Computed values

## a-InGaZnO4 (low density, 5.53 g/cc), O atom (neighbours Ga at 1.89 Å (which has 5 O), In at 2.08 Å (6 O), In at 2.20 Å (6 O)), melt-quench model no. 1, without defects, 1 eV smearing, energy calibration from the experimental ZnO peak position
LAK with a full core hole on r²SCAN geometries results
remark: such values missed their lab check; a learned potential made the glass
X-ray absorption peak energy Ep (O K edge, 5th of 5 peaks): 544.0 eV

## In-Ga-Zn oxide (amorphous, 2:1:1 metal atomic ratio), O atom (neighbours Zn at 1.89 Å (which has 4 O), Zn at 1.96 Å (4 O), In at 2.09 Å (5 O), Zn at 2.19 Å (5 O); 2.5 Å from the defect) at an O vacancy (charge +2; the missing O was bonded to 3 In and 1 Zn; nearest metals In at 2.1 Å, In at 2.4 Å, Zn at 2.5 Å, In at 2.8 Å and Zn at 3.1 Å), 1 eV broadening, energies calibrated against the measured ZnO peak
r²SCAN with a full core hole results
remark: such values missed their lab check; a learned potential made the glass; includes a lasting rearrangement of the glass
X-ray absorption peak energy Ep (O K edge, 5th of 5 peaks): 547.2 eV

## In-Ga-Zn oxide (amorphous, 5:1:6 metal atomic ratio), O atom (neighbours Zn at 2.12 Å (which has 4 O), In at 2.13 Å (5 O), In at 2.16 Å (5 O), Zn at 2.17 Å (5 O); 2.27 Å from the defect) at an O vacancy (charge +2; the missing O was bonded to 1 In and 3 Zn; nearest metals Zn at 2.0 Å, In at 2.3 Å, Zn at 2.4 Å, Zn at 2.5 Å and In at 3.6 Å), 1 eV broadening, energies calibrated against the measured ZnO peak
r²SCAN with a full core hole results
remark: such values missed their lab check; a learned potential made the glass
X-ray absorption peak energy Ep (O K edge, 5th of 5 peaks): 546.7 eV

## a-In-Ga-O (cation ratio In:Ga = 3:1), O atom (neighbours In at 2.12 Å (which has 5 O), In at 2.13 Å (5 O), In at 2.21 Å (5 O), In at 2.44 Å (6 O); 1.59 Å from the defect) at an O vacancy (charge +2; the missing O was bonded to 3 In; nearest metals In at 2.3 Å, In at 2.4 Å, In at 2.5 Å, In at 2.8 Å and Ga at 3.7 Å), 1 eV broadening, energies calibrated against the measured ZnO peak
r²SCAN with a full core hole results
remark: such values missed their lab check; a learned potential made the glass
X-ray absorption peak energy Ep (O K edge, 5th of 5 peaks): 547.0 eV

## In-Ga-Zn oxide (amorphous, 1:1:4 metal atomic ratio), O atom (neighbours Zn at 2.01 Å (which has 4 O), In at 2.10 Å (5 O), Zn at 2.10 Å (5 O), In at 2.17 Å (5 O)), melt-quench model no. 3, without defects, 1 eV smearing, energy calibration from the experimental ZnO peak position
r²SCAN with a full core hole results
remark: such values missed their lab check; a learned potential made the glass
X-ray absorption peak energy Ep (O K edge, 5th of 5 peaks): 545.0 eV